Calculated properties

* Al2SnTe (#122): DFT (r2SCAN) κ_L along the highest-κ direction at 300 K (r2SCAN, BTE) 19.31 W m-1 K-1
* wurtzite-derived zinc silicon nitride: DFT (r2SCAN) κ_L along the highest-κ direction at 300 K (r2SCAN, BTE) 61.84 W m-1 K-1
* Cu4TiTe4 (#215), temperature: 300: DFT (r2SCAN) κ_L along the highest-κ direction at 300 K (r2SCAN, BTE) 5.05 W m-1 K-1, directionally averaged lattice thermal conductivity κ_l at 300 K for a monoisotopic composition (Peierls–Boltzmann equation, r2SCAN) 5.10 W m-1 K-1, 4-phonon to total scattering rate ratio for heat-carrying modes (phonon BTE, r2SCAN, 300 K) 11.8 %, mean free path above which phonons carry half of the heat at 300 K (Boltzmann transport, r²SCAN) 139.8 nm, κ_ph,a (300 K, r2SCAN BTE) 5.05 W m-1 K-1, phonon thermal conductivity along b at 300 K from r²SCAN Boltzmann transport calculations 5.05 W m-1 K-1
* NaAgV2O4F4 (#13): DFT (r2SCAN) κ_L along the highest-κ direction at 300 K (r2SCAN, BTE) 2.49 W m-1 K-1, relative increase in r²SCAN κ_lat at T = 300 K on removing phonon-isotope scattering 0.12 %
* Cu2ZnGeSeS3 (#8): DFT (r2SCAN) κ_L along the highest-κ direction at 300 K (r2SCAN, BTE) 8.36 W m-1 K-1
* chalcopyrite silver aluminum disulfide: r2SCAN+rVV10 κ_L along the highest-κ direction at 300 K (r2SCAN, BTE) 1.17 W m-1 K-1
* perovskite SrBiO3: DFT (r2SCAN) κ_L along the highest-κ direction at 300 K (r2SCAN, BTE) 1.97 W m-1 K-1
* FeSbSe (P21/c): r2SCAN+rVV10 κ_L along the highest-κ direction at 300 K (r2SCAN, BTE) 18.07 W m-1 K-1
* Sr3MoO6 (#148): DFT (r2SCAN) κ_L along the highest-κ direction at 300 K (r2SCAN, BTE) 5.64 W m-1 K-1
* α-arsenic(III) selenide: r2SCAN+rVV10 κ_L along the highest-κ direction at 300 K (r2SCAN, BTE) 3.29 W m-1 K-1
* LuTiTaO6 (#14): DFT (r2SCAN) κ_L along the highest-κ direction at 300 K (r2SCAN, BTE) 4.28 W m-1 K-1
* Zn2InGaO5 (#194): DFT (r2SCAN) κ_L along the highest-κ direction at 300 K (r2SCAN, BTE) 27.32 W m-1 K-1
* Cu3Ga3SiTe8 (#81): DFT (r2SCAN) κ_L along the highest-κ direction at 300 K (r2SCAN, BTE) 7.06 W m-1 K-1
* Ag2InGaS4 (I-4): DFT (r2SCAN) κ_L along the highest-κ direction at 300 K (r2SCAN, BTE) 0.84 W m-1 K-1
* Th2S3-type Ti2O3 (Pnma): DFT (r2SCAN) κ_L along the highest-κ direction at 300 K (r2SCAN, BTE) 26.09 W m-1 K-1
* Mg2ZnTe3 (#9): r2SCAN+rVV10 κ_L along the highest-κ direction at 300 K (r2SCAN, BTE) 10.73 W m-1 K-1
* GeSiO4 (#82): DFT (r2SCAN) κ_L along the highest-κ direction at 300 K (r2SCAN, BTE) 14.44 W m-1 K-1
* CaSiTeO6 (#149): DFT (r2SCAN) κ_L along the highest-κ direction at 300 K (r2SCAN, BTE) 17.35 W m-1 K-1
* Y4Zr3O12 (P-1): DFT (r2SCAN) κ_L along the highest-κ direction at 300 K (r2SCAN, BTE) 7.35 W m-1 K-1
* MgZr2O5 (Cmcm): DFT (r2SCAN) κ_L along the highest-κ direction at 300 K (r2SCAN, BTE) 10.33 W m-1 K-1
* ZnIn2SnP4 (#82), temperature: 300: r2SCAN+rVV10 κ_L along the highest-κ direction at 300 K (r2SCAN, BTE) 41.53 W m-1 K-1, directionally averaged lattice thermal conductivity κ_l at 300 K for a monoisotopic composition (Peierls–Boltzmann equation, r2SCAN) 43.37 W m-1 K-1, 4-phonon to total scattering rate ratio for heat-carrying modes (phonon BTE, r2SCAN, 300 K) 22.1 %, mean free path above which phonons carry half of the heat at 300 K (Boltzmann transport, r²SCAN) 528.5 nm, κ_ph,a (300 K, r2SCAN BTE) 41.53 W m-1 K-1, phonon thermal conductivity along b at 300 K from r²SCAN Boltzmann transport calculations 41.53 W m-1 K-1
* stannite CuZn2GaS4: r2SCAN+rVV10 κ_L along the highest-κ direction at 300 K (r2SCAN, BTE) 18.31 W m-1 K-1
* Mg2AgAlPo4 (#121): DFT (r2SCAN) κ_L along the highest-κ direction at 300 K (r2SCAN, BTE) 1.49 W m-1 K-1
* Zn2As2O7 (zinc pyroarsenate) (#15): DFT (r2SCAN) κ_L along the highest-κ direction at 300 K (r2SCAN, BTE) 3.05 W m-1 K-1
* Cu2CdSiSe4 (#121), temperature: 300: r2SCAN+rVV10 κ_L along the highest-κ direction at 300 K (r2SCAN, BTE) 3.39 W m-1 K-1, directionally averaged lattice thermal conductivity κ_l at 300 K for a monoisotopic composition (Peierls–Boltzmann equation, r2SCAN) 3.26 W m-1 K-1, 4-phonon to total scattering rate ratio for heat-carrying modes (phonon BTE, r2SCAN, 300 K) 21.0 %, mean free path above which phonons carry half of the heat at 300 K (Boltzmann transport, r²SCAN) 111.9 nm, κ_ph,a (300 K, r2SCAN BTE) 3.39 W m-1 K-1, phonon thermal conductivity along b at 300 K from r²SCAN Boltzmann transport calculations 3.39 W m-1 K-1
* K2NaGaP2 (#72): DFT (r2SCAN) κ_L along the highest-κ direction at 300 K (r2SCAN, BTE) 3.18 W m-1 K-1, relative increase in r²SCAN κ_lat at T = 300 K on removing phonon-isotope scattering 0.41 %
* wolframite-type scandium tantalate: DFT (r2SCAN) κ_L along the highest-κ direction at 300 K (r2SCAN, BTE) 11.90 W m-1 K-1
* aluminate sodalite Sr4Al6O12S: DFT (r2SCAN) κ_L along the highest-κ direction at 300 K (r2SCAN, BTE) 1.79 W m-1 K-1
* corundum-type indium sulphide: r2SCAN+rVV10 κ_L along the highest-κ direction at 300 K (r2SCAN, BTE) 4.79 W m-1 K-1
* CuGeAsS (#31), temperature: 300: DFT (r2SCAN) κ_L along the highest-κ direction at 300 K (r2SCAN, BTE) 11.69 W m-1 K-1, directionally averaged lattice thermal conductivity κ_l at 300 K for a monoisotopic composition (Peierls–Boltzmann equation, r2SCAN) 10.25 W m-1 K-1, 4-phonon to total scattering rate ratio for heat-carrying modes (phonon BTE, r2SCAN, 300 K) 11.4 %, mean free path above which phonons carry half of the heat at 300 K (Boltzmann transport, r²SCAN) 152.6 nm, κ_ph,a (300 K, r2SCAN BTE) 11.69 W m-1 K-1, phonon thermal conductivity along b at 300 K from r²SCAN Boltzmann transport calculations 9.31 W m-1 K-1
* IrPSe4 (P2/m), temperature: 300: r2SCAN+rVV10 κ_L along the highest-κ direction at 300 K (r2SCAN, BTE) 23.02 W m-1 K-1, directionally averaged lattice thermal conductivity κ_l at 300 K for a monoisotopic composition (Peierls–Boltzmann equation, r2SCAN) 16.03 W m-1 K-1, 4-phonon to total scattering rate ratio for heat-carrying modes (phonon BTE, r2SCAN, 300 K) 3.5 %, mean free path above which phonons carry half of the heat at 300 K (Boltzmann transport, r²SCAN) 68.9 nm, κ_ph,a (300 K, r2SCAN BTE) 2.02 W m-1 K-1, phonon thermal conductivity along b at 300 K from r²SCAN Boltzmann transport calculations 21.94 W m-1 K-1
* SrZn2O3 (#31), temperature: 300: DFT (r2SCAN) κ_L along the highest-κ direction at 300 K (r2SCAN, BTE) 7.94 W m-1 K-1, directionally averaged lattice thermal conductivity κ_l at 300 K for a monoisotopic composition (Peierls–Boltzmann equation, r2SCAN) 6.46 W m-1 K-1, 4-phonon to total scattering rate ratio for heat-carrying modes (phonon BTE, r2SCAN, 300 K) 9.3 %, mean free path above which phonons carry half of the heat at 300 K (Boltzmann transport, r²SCAN) 30.8 nm, κ_ph,a (300 K, r2SCAN BTE) 7.94 W m-1 K-1, phonon thermal conductivity along b at 300 K from r²SCAN Boltzmann transport calculations 5.49 W m-1 K-1